Simulation summary

| Crystal | Symmetry | System | Method | Remark | Result |
|---|---|---|---|---|---|
| TiNiZn5 | P4/mmm | +1.6% biaxial strain in the (001) plane | SevenNet-l3i5 (machine-learned potential) | - | energy relative to the unstrained structure 1.456 meV/atom; mean in-plane stress σ∥ (positive = tensile) 0.941 GPa |
| ZrAgIn | P-62m | - | r2SCAN meta-GGA | - | calculated density 8.518 g/cm³; average nearest-neighbour interatomic distance 2.887 Å; lattice parameter a 7.973 Å; lattice parameter c 3.334 Å; average of the 12 shortest interatomic distances from the In site 3.096 Å |
| LiCrO2 | C2/m | +1.5% biaxial strain in the (001) plane | HSE06 hybrid DFT | - | magnetic moment 0.00 Bohr magnetons per atom |
| As2SSe2 | C2/m | at 1 GPa | r²SCAN+D3(BJ) | - | hole eff. mass (directional harmonic avg.) 0.431 m_0; median optical excitation energy 2.967 eV |
| GdLi2Au3 | P4/mmm | - | HSEsol | - | electronic density of states near the Fermi level (within about 0.2 eV) 0.353 states/eV per atom; electron spin polarization in an energy window around EF 11.41 %; largest local spin magnetic moment μ_spin 7.177 μ_B |
| Rh2Ga2Sn | P-3m1 | - | PET-OMAD-S (machine-learned potential) | - | single-crystal elastic constant C44 17.78 GPa; VRH Poisson's ratio 0.386; longitudinal acoustic velocity (polycrystalline average) 4.455 km s⁻¹; S-wave velocity of the polycrystalline material 1.917 km s⁻¹; Debye temperature from elastic constants 252.1 K |
| ordered Pb3Zn2SeTe0.5S3.5 | Pm | - | r2SCAN meta-GGA | - | average of the 4 shortest interatomic distances from the Pb site 2.959 Å |
| CuH4WNTe4 | I-4 | - | DFT-LDA | doubtful: it includes the strain energy of another functional's geometry | E_form -0.16 eV per atom |
| Na6CrS4 | P63mc | - | r2SCAN meta-GGA | - | calculated density 2.217 g/cm³; average nearest-neighbour interatomic distance 2.599 Å; lattice parameter a 8.998 Å; lattice parameter c 6.798 Å; average of the 4 shortest interatomic distances from the Cr site 2.397 Å |
| Zr2Mn6B | Fm-3m | spins up-up-down | AM05 | doubtful | magnetic moment 0.45 Bohr magnetons per atom |
| ordered Sn0.75Ge0.25Te | R3m | - | DFT-LDA | doubtful: it includes the strain energy of another functional's geometry | E_form -0.21 eV per atom |
| Cu2ZnSnS4 | I-4 | +2.4% biaxial strain in the (110) plane | r2SCAN meta-GGA | - | computed minimum direct band gap 0.389 eV |